Computed values

Calculations on V₂O₂(AsO₄) [P2₁2₁2₁] with HSE06 yield a calculated energy gap of 2.34 eV.
Calculations on C4H6O6Zn [P21/c] with r²SCAN+rVV10 yield a nearest-neighbour H–O distance of 0.99 angstrom, a nearest-neighbour H–C distance of 1.08 angstrom, a nearest-neighbour C–O distance of 1.26 angstrom and a nearest-neighbour Zn–O distance of 1.96 angstrom.
Calculations on Zr3Pd7Si4 [C2/m] with r2SCAN yield an average QTAIM atomic volume of Zr of 14.0 Å³, an average QTAIM atomic volume of Pd of 17.5 Å³ and an average QTAIM atomic volume of Si of 14.0 Å³.
Calculations on La₃Ir₂Zn [Pnma] with r2SCAN yield a zinc 3d occupation number per atom of 9.9 and a centroid of the occupied Zn 3d PDOS (E_F = 0) of -7.55 eV.
With r2SCAN, we obtain for Mn₄ZnAlC₂ [P6̄m2] an unscreened free-carrier plasma energy ħω_p of 2.36 eV, a lowest of the three principal unscreened plasma energies of 2.23 eV, an energy of the lowest plasmon mode of 14.11 eV, a solar absorptivity of the opaque material of 45 %, a visible transmittance T_vis at a film thickness of 10 nm of 23 % and a spectral width of the hyperbolic regime of 0.00 eV.
With r2SCAN, we obtain for La₂Pd₃Zn₆ [P6̄2m] an average QTAIM atomic volume of La of 21.9 Å³, an average QTAIM atomic volume of Pd of 22.8 Å³ and an average QTAIM atomic volume of Zn of 16.2 Å³.
With HSE06, we obtain for Rb2Cu2NiCl6 [P-1] a maximum absolute local magnetic moment on Ni (atomic-sphere integration) of 1.69 μB.
Calculations on CuCoSe₆ [P1̄] with r2SCAN yield an EFG V_zz (Cu) of 0.99 ×10²¹ V/m², an asymmetry parameter of the electric field gradient at Cu of 0.23, a magnitude of C_Q(Cu) of 5.27 MHz, a highest Cu NQR frequency of 2.66 MHz, an EFG V_zz (Co) of 2.20 ×10²¹ V/m² and an asymmetry parameter of the electric field gradient at Co of 0.69.
With r²SCAN+rVV10, we obtain for K₃Hg₂Cl₇ [I4/mmm] a mean atomic volume of 29.3 A^3/atom.
With r²SCAN+U+rVV10, we obtain for Cs₄MnAs₂Cl₁₂ [R3̄m] a magnitude of C_Q(As) of 43.6 MHz and a highest As NQR frequency of 21.8 MHz.
Calculations on Ti₂Ir [I4/mmm] with r2SCAN yield a nearest-neighbour Ti–Ir distance of 2.68 angstrom.
With r2SCAN, we obtain for Ag₂Ga₈Al [C2/m] a spectral width of the hyperbolic regime of 0.00 eV and an average interband contribution to Im(ε) in the 800–2500 nm range of 72.
With r²SCAN+U, we obtain for FeV₃O₈ [C2] a magnetic polarization J of 0.13 T.
With r2SCAN, we obtain for Na₂CeSbS₄ [P2/m] a mean atomic volume of 23.9 A^3/atom.
With r2SCAN, we obtain for Ba₅Zr₂N₆ [P1̄] an electron effective mass of 0.62 m_0.
Calculations on Fr2PtSb2 [Cmcm] with r²SCAN+rVV10 yield a calculated minimum direct energy gap of 1.01 eV, a bandgap calculated with spin–orbit coupling (SOC) of 0.88 eV and a calculated smallest same-k valence-to-conduction gap with SOC of 0.93 eV.